Calculated properties

Task: estimate the r2SCAN result for an As dangling bond (backed by two Ga and one As) near the interface of Al2O3 on As-terminated GaAs(001) (1.6 Å into the GaAs from interface 2, the lower As-terminated (001) face of GaAs against Al2O3, total charge 0, reaction: As-H → H in one of that atom's back bonds) (remark: one path at one site in one model; the bonds that change differ from those named; not checked against measurements).
Answer: energy of the transition state relative to the neutral passivated site alone 0.78 eV and energy of the final state relative to the neutral passivated site alone -0.32 eV